DFT results

Formula; Symmetry; Case; Theory; Remark; Result
Pt-doped stepped Mo(321) (one dopant atom on the Mo site 2.3 Å below the surface); -; -; RPBE on rescaled rev-vdW-DF2 geometries; the same calculation in rev-vdW-DF2 missed its lab check on pure metals; "Pt-for-Mo substitution energy vs. solid platinum and molybdenum 0.70 eV; E_seg (vs. equivalent site 4.0 Å deep, negative when this site is preferred) 0.40 eV"
InGaZnO₄ in a low-density amorphous state at 4.75 g/cm³; -; "H atom (of a hydroxyl; nearest O at 1.042 and 1.48 Å; its O has Zn at 2.05 Å (which has 4 O), In at 2.10 Å (5 O), Zn at 2.10 Å (4 O)) at interstitial H (charge +1; as a hydroxyl; nearest metals Zn at 2.5 Å, In at 2.6 Å, Ga at 2.6 Å, Zn at 2.6 Å and Zn at 2.8 Å)"; LAK on r2SCAN geometries; "such values missed their lab check, which had only other elements; a learned potential made the glass; includes a lasting rearrangement of the glass"; "NQCC C_Q for ²H 0.111 MHz; asymmetry parameter of the nuclear quadrupole interaction 0.19"
gas-phase dissociative ionization e⁻ + SiMe2(OMe) → SiMe2⁺ + OCH3 + 2 e⁻; -; -; B2GP-PLYP-D3(BJ)//ωB97X-D3(BJ); not checked against measurements; reaction threshold energy from thermochemistry at 0 K 11.46 eV
Mg₅Tl₂; No. 72; after r2SCAN structural relaxation, unit cell with c < a < b; HSE06; -; "(ρ₀λ)_a, constant mean free path 17.1 ×10⁻¹⁶ Ω m²; ρλ along the b axis at constant λ 14.8 ×10⁻¹⁶ Ω m²; ρ₀λ product along c (constant mean free path approximation) 17.3 ×10⁻¹⁶ Ω m²; ρ×λ figure of merit (constant mean free path, from the isotropic average of the conductivity tensor) 16.3 ×10⁻¹⁶ Ω m²"
OH-terminated amorphous SiO₂ (4.1 OH nm⁻²); -; "tetraisopropoxohafnium adsorbed on a full inhibitor layer of acetic acid (bound by AcOH + OH* → C2H3O2* + H2O; 3.4 per nm²), less one molecule per cell,, supercell area of 1.45 nm²"; transition-state theory on r2SCAN+rVV10; "not checked against measurements; one patch of a glass that a learned potential made; the slab has a lower form; with estimated vibrations"; "Arrhenius activation energy of molecular desorption at 250 °C 1.71 eV; log10 of the frequency factor for molecular desorption in s⁻¹ at 250 °C 21.7; log10 k_des (k_des in s⁻¹) for desorption of the intact molecule at 150 °C 1.3; log10 k_des (k_des in s⁻¹) for desorption of the intact molecule at 250 °C 5.2; log10 k_des (k_des in s⁻¹) for desorption of the intact molecule at 350 °C 7.8"
polar orthorhombic (Pca21) Hf₀.₅Zr₀.₅O₂ with Al on 6.25% of the cation sites and compensating vacancies on 1.56% of the O sites; -; coherently strained (111) film, -2% biaxial, disorder represented by one Hf₁₅Zr₁₅Al₂O₆₃ quasirandom cell, single ferroelectric domain, 1-axis long, 3-axis parallel to the fluorite-referenced polarization; r2SCAN+rVV10; the polar phase is strongly distorted; "frozen-ion piezoelectric constant e33 0.46 C/m2; ion-relaxation contribution to e33 -1.56 C/m2; C33 (clamped-ion) 478 GPa"
H adatom defect on a suspended 1T-PtS₂ monolayer; -; -; dielectric-dependent range-separated hybrid r2SCAN; -; "highest stable charge state 1 e; q_min (stable charge states) -1 e"
Ir vacancy on the Ir/Si-terminated (010) surface of MnP-type IrSi; -; without surface reconstruction; RPBE; "the same calculation in r2SCAN missed its lab check on pure metals' adatoms; the perfect crystal would probably distort at 0 K; a lower path may exist; this ideal face wouldn't be stable in equilibrium; the crystal distorts easily, so it may depend on the cell; may not be converged with the cell's size"; "Q_∥ (E_f + E_m) for diffusion parallel to [100], stoichiometric crystal at 300 °C 1.68 eV; diffusion activation energy Q = E_f + E_m across [100], stoichiometric crystal at 300 °C 3.03 eV"
amorphous In-Ga oxide (In:Ga = 2:1); -; "O atom (bonded to 2 In and 1 Ga; 3.46 Å from the defect) at an O vacancy holding two H (charge +2; as one H on metal and a hydroxyl; the missing O was bonded to 3 In and 1 Ga; nearest metals In at 2.1 Å, Ga at 2.1 Å, In at 2.4 Å, In at 2.6 Å and In at 3.3 Å)"; r2SCAN; "not checked against measurements; a learned potential made the glass; without the cell's charged background, about 0.2 eV higher per unit of positive charge; with the core hole its sign may differ"; "initial-state oxygen 1s core-electron binding energy minus its mean value in the film without defects -0.43 eV; initial-state oxygen 1s core-electron binding energy minus that of the same atom without the defect 0.07 eV"
hydroxylated m-HfO₂(1̄11) with terminal and bridging OH coverages of 2.3 and 2.3 nm⁻²; -; C atom (bonded to H, 2 C and Mg, and to Hf of the surface) of intact adsorbed MgCp2, surface concentration Γ = 0.76 nm⁻²; r2SCAN on r2SCAN+rVV10 geometries; partly dissociated, with a bond stretched by over 18%; "Q_Bader of C (ground state) -0.29 e; Bader charge of C with the core hole (hole charge included) -1.36 e; increase in the adsorbate's Bader electron population with the core hole (an overestimate of the charge transfer) 0.16"
α-Al₂O₃; -; interstitial iron atom, charge 0, spin 1, about S6 symmetry, nucleus: Fe with 2 Al at 2.13 Å and 6 O at 2.13 Å, part of the defect and with the most spin; HSE06; -; "atomic spin population (Voronoi partitioning) 1.961 electrons; net s-electron spin within the atom's projector augmented-wave sphere -0.002 electrons; local p-channel spin population (PAW-sphere projection) 0.005 electrons; d contribution to the site's PAW-sphere spin magnetisation 1.970 electrons"
a-Si₃N₄ with 4.3 NH₂/nm² and 4.3 NH/nm²; -; SnCl4 adsorbed, supercell area of 1.16 nm²; ωB97M-V//r2SCAN+rVV10; "not checked against measurements; one patch of a glass that a learned potential made; the slab has a lower form"; energy change on adsorption of the intact molecule (negative if bound) -1.56 eV
gas-phase dissociative attachment (e + GeH₃(NiPr₂) → NiPr₂ + GeH₃⁻); -; -; B2GP-PLYP-D3(BJ)//ωB97X-D3(BJ); not checked against measurements; reaction threshold energy from thermochemistry at 0 K 1.48 eV
the reaction CH3CO* → CH3C* + O* on Ru(0001); -; -; rev-vdW-DF2; not checked against measurements; energy of reaction with all species adsorbed separately -1.22 eV
otherwise H-covered Si(001)-2×1 with rebonded SB steps; -; reaction GeCl4(g) → GeCl3* + Cl* (dissociative adsorption) at two neighbouring rebonded atoms at a step's foot (bare Si and bare Si), 4.73 nm² cell; transition-state theory on r2SCAN+rVV10; "this method missed its lab check on barriers; a lower path may exist"; "log10 r (r in s⁻¹ per free site), from the gas phase at 1 Torr and 400 °C 3.3; log10 r (r in s⁻¹ per free site), from the gas phase at 1 Torr and 600 °C 3.0; log10 r (r in s⁻¹ per free site), from the gas phase at 1 Torr and 800 °C 2.9; log10 r (r in s⁻¹ per free site), from the gas phase at 1 Torr and 1000 °C 2.8; log10 of the surface reaction rate constant in s⁻¹, starting from the adsorbed state, at 400 °C 11.5; log10 of the surface reaction rate constant in s⁻¹, starting from the adsorbed state, at 600 °C 11.7"
SiCl₂OC(CH₃)(CHC(CH₃)(O)) adsorbed on Ni/Si-terminated NiSi(111); -; -; rev-vdW-DF2; the surface itself rearranges; "d(O–Si) in the adsorbate 1.67 Å; longest Si–Cl bond in the adsorbed species 2.12 Å"